Q: What does r²SCAN give for a rhodium substitutional on tantalum (Rh_Ta) in anosovite-type N₅Ta₃ (Wyckoff position 8f, coordinated by 6 N at 2.09 Å on average) (remark: this charge state isn't settled)?
A: The minimum Rh–N interatomic distance in charge state -2 is 2.06 Å and the off-center distance of the Rh dopant, charge state -2 is 0.10 Å.